Simulation summary

[transition-state theory on optB88-vdW//r²SCAN+rVV10] pristine Ru(0001), bis(cyclopentadienyl)ruthenium adsorbed on a full inhibitor layer of trimethoxy(propyl)silane (bound by Si(nPr)(OMe)3 → SiC6H15O3* + ½ H2; 1.9 per nm²), less one molecule per cell,, 1.57 nm² periodic slab, gas held at 10 Pa (remark: not checked against measurements; it binds more strongly between the inhibitors; rates may be too high at low temperature; with estimated vibrations): log10 of the equilibrium fractional coverage by the intact molecule, ignoring reactions (250 °C) = -2.1
[transition-state theory on r²SCAN+rVV10] a-SiO₂ with a surface OH coverage of 4.1 per nm², tetrakis(dimethylamido)titanium adsorbed, 1.45 nm² periodic slab, gas held at 10 Pa (remark: not checked against measurements; one patch of a glass that a learned potential made; the slab has a lower form): log10 of the equilibrium fractional coverage by the intact molecule, ignoring reactions (250 °C) = -4.5
[transition-state theory on r²SCAN+rVV10] pristine Cu(111), tricarbonyl(trimethylenemethane)ruthenium adsorbed on a full inhibitor layer of methanethiol (bound by MeSH → CH3S* + ½ H2; 6.1 per nm²), less one molecule per cell,, 1.48 nm² periodic slab, gas held at 10 Pa (remark: not checked against measurements; with estimated vibrations): log10 of the equilibrium fractional coverage by the intact molecule, ignoring reactions (250 °C) = -6.6
[transition-state theory on optB88-vdW//r²SCAN+rVV10] pristine Mo(110), MoCl5 adsorbed on a full inhibitor layer of phenol (bound by phenol → C6H5O* + ½ H2; 2.6 per nm²), 1.54 nm² periodic slab, gas held at 10 Pa (remark: not checked against measurements; each molecule is taken to wait as the bound ion; the adsorbed precursor is ionized, so this holds only at about one per cell; with estimated vibrations): log10 of the equilibrium fractional coverage by the intact molecule, ignoring reactions (400 °C) = -3.2
[transition-state theory on ωB97M-V//r²SCAN+rVV10] a-HfO₂ with a surface OH coverage of 6.7 per nm², HfCl4 adsorbed on a full inhibitor layer of ethanethiol (bound by EtSH + OH* → C2H5S* + H2O; 3.3 per nm²), 1.19 nm² periodic slab, gas held at 10 Pa (remark: not checked against measurements; one patch of a glass that a learned potential made; with estimated vibrations): log10 of the equilibrium fractional coverage by the intact molecule, ignoring reactions (250 °C) = 0.0
[transition-state theory on optB88-vdW//r²SCAN+rVV10] clean TiN(100) surface, 1,3-diisopropylimidazol-2-ylidene adsorbed, 1.16 nm² periodic slab, gas held at 10 Pa (remark: not checked against measurements; crowded by its periodic images): log10 of the equilibrium fractional coverage by the intact molecule, ignoring reactions (250 °C) = 0.0
[transition-state theory on rev-vdW-DF2//r²SCAN+rVV10] a-Si₃N₄ surface bearing 4.3 NH₂ groups and 4.3 NH groups per nm², tetrakis(tert-butoxo)hafnium adsorbed, 2.33 nm² periodic slab, gas held at 10 Pa (remark: not checked against measurements; one patch of a glass that a learned potential made; the slab has a lower form): log10 of the equilibrium fractional coverage by the intact molecule, ignoring reactions (250 °C) = -10.1
[transition-state theory on rev-vdW-DF2//r²SCAN+rVV10] a-Al₂O₃ with a surface OH coverage of 7.2 per nm², tricarbonyl(trimethylenemethane)ruthenium adsorbed on a full inhibitor layer of bis(dimethylamino)dimethylsilane (bound by SiMe2(NMe2)2 + H* → SiC4H12N* + C2H7N; 1.8 per nm²), 1.11 nm² periodic slab, gas held at 10 Pa (remark: not checked against measurements; one patch of a glass that a learned potential made; the slab has a lower form; with estimated vibrations): log10 of the equilibrium fractional coverage by the intact molecule, ignoring reactions (250 °C) = -9.7
[transition-state theory on r²SCAN+rVV10] pristine W(110), WCl5 adsorbed on a full inhibitor layer of (dimethylamino)trimethylsilane (bound by SiMe3(NMe2) → SiC5H14N* + ½ H2; 2.0 per nm²), 1.48 nm² periodic slab, gas held at 10 Pa (remark: not checked against measurements; the inhibitors move aside, over an unknown barrier; with estimated vibrations): log10 of the equilibrium fractional coverage by the intact molecule, ignoring reactions (400 °C) = 0.0
[transition-state theory on r²SCAN+rVV10] AlN(0001), with NH2 on three in four of the top Al atoms and NH3 on the rest, MoO2Br2 adsorbed, 1.00 nm² cell, gas at 10 Pa (remark: not checked against measurements; includes a surface proton's move; the polar slab has an unscreened field): log10 of the equilibrium fractional coverage by the intact molecule, ignoring reactions (250 °C) = -8.3